Computed values

K3Ag2Br7 (space group I4/mmm); r2SCAN+rVV10; wavelength (dip in reflectance): 430 nm; reflectance (dip in reflectance): 1 %
Au2 Ni1 Sn2 (space group I41/amd); r²SCAN; wavelength (dip in reflectance): 430 nm; reflectance (dip in reflectance): 54 %
Ca3 Hf2 P6 Zr1 (space group C2/m); r²SCAN; wavelength (dip in reflectance): 420 nm; reflectance (dip in reflectance): 27 %
Ti1 Zn1 (space group P4/mmm); r²SCAN; wavelength (dip in reflectance): 520 nm; reflectance (dip in reflectance): 49 %
Au1 N1 Sr2 Zn1 (space group P21/m); r²SCAN; wavelength (dip in reflectance): 410 nm; reflectance (dip in reflectance): 27 %
NbRh5Ge (space group P4/mmm); r²SCAN; wavelength (dip in reflectance): 630 nm; reflectance (dip in reflectance): 52 %
Pd1 Sc2 (space group P-62m); r²SCAN; wavelength (dip in reflectance): 400 nm; reflectance (dip in reflectance): 36 %
CaAuAl (space group P-62m); r²SCAN; wavelength (dip in reflectance): 610 nm; reflectance (dip in reflectance): 48 %
TiCrRhAl (space group F-43m); r²SCAN; wavelength (dip in reflectance): 420 nm; reflectance (dip in reflectance): 49 %
Ba3 Ga4 Pd2 (space group P-6m2); r²SCAN; wavelength (dip in reflectance): 460 nm; reflectance (dip in reflectance): 38 %
Au1 Ga1 Mg3 (space group C2/m); r²SCAN; wavelength (dip in reflectance): 650 nm; reflectance (dip in reflectance): 69 %
Mn2CoAl (space group F-43m); r²SCAN; wavelength (dip in reflectance): 440 nm; reflectance (dip in reflectance): 47 %
La4CuAu2Sb8 (space group I-42m); r2SCAN+rVV10; wavelength (dip in reflectance): 700 nm; reflectance (dip in reflectance): 41 %
Pt1 Rh1 Ta1 (space group Imm2); r²SCAN; wavelength (dip in reflectance): 520 nm; reflectance (dip in reflectance): 50 %
Hf5Rh6Pd (space group Immm); r²SCAN; wavelength (dip in reflectance): 440 nm; reflectance (dip in reflectance): 43 %
Cr4 Fe1 Ni1 S8 (space group F-43m); r²SCAN; wavelength (dip in reflectance): 390 nm; reflectance (dip in reflectance): 29 %
Mg2 Pd2 Sn2 Sr1 (space group R-3m); r²SCAN; wavelength (dip in reflectance): 460 nm; reflectance (dip in reflectance): 24 %
ScCo6Si6 (space group P6/mmm); r²SCAN; wavelength (dip in reflectance): 580 nm; reflectance (dip in reflectance): 33 %
Al2 Ga1 Sc2 (space group Amm2); r²SCAN; wavelength (dip in reflectance): 420 nm; reflectance (dip in reflectance): 48 %
Sr4CuIn3 (space group Pmm2); r²SCAN; wavelength (dip in reflectance): 530 nm; reflectance (dip in reflectance): 44 %
Cu4 Ga1 Zn3 (space group P4/mmm); r²SCAN; wavelength (dip in reflectance): 620 nm; reflectance (dip in reflectance): 44 %
Bi2 Ge1 Ti6 (space group P-62m); r²SCAN; wavelength (dip in reflectance): 500 nm; reflectance (dip in reflectance): 42 %
LaRhPd (space group Imma); r²SCAN; wavelength (dip in reflectance): 490 nm; reflectance (dip in reflectance): 51 %
Ag1 Ba4 Zn3 (space group Pmm2); r²SCAN; wavelength (dip in reflectance): 390 nm; reflectance (dip in reflectance): 40 %
Au3 Ca2 In1 (space group Fmmm); r²SCAN; wavelength (dip in reflectance): 610 nm; reflectance (dip in reflectance): 51 %
Al4 Ca1 Ru1 (space group Pmma); r²SCAN; wavelength (dip in reflectance): 730 nm; reflectance (dip in reflectance): 40 %
La4ScAg5 (space group P4/mmm); r²SCAN; wavelength (dip in reflectance): 570 nm; reflectance (dip in reflectance): 46 %
SrCaRhSi (space group R3m); r2SCAN+rVV10; wavelength (dip in reflectance): 520 nm; reflectance (dip in reflectance): 41 %
ZrPtAu (space group I4mm); r²SCAN; wavelength (dip in reflectance): 670 nm; reflectance (dip in reflectance): 40 %
Pd1 Sc6 Te2 (space group P-62m); r²SCAN; wavelength (dip in reflectance): 500 nm; reflectance (dip in reflectance): 37 %
Ag1 Ca1 In1 Zn1 (space group F-43m); r²SCAN; wavelength (dip in reflectance): 420 nm; reflectance (dip in reflectance): 58 %
Ag2 Ga1 Ge1 Sr1 (space group Imm2); r²SCAN; wavelength (dip in reflectance): 660 nm; reflectance (dip in reflectance): 49 %